Experimentally, O1 Zn1 (wurtzite, P63mc) has a refractive index of 1.94 (at 1550 nm, along c, telecom C-band). Experimentally, O1 Zn1 (zincite, P63mc) has a refractive index of 2.013 (at 589 nm, in the basal plane, natural mineral, contains Mn). r2SCAN shifted to the HSE06 gap gives O1 Zn1 (P4$_{2}$/mnm) an ordinary index n$_{o}$ at 589 nm (E ⊥ c) of 1.98 and an index of refraction along c at a wavelength of 589 nm of 2.04.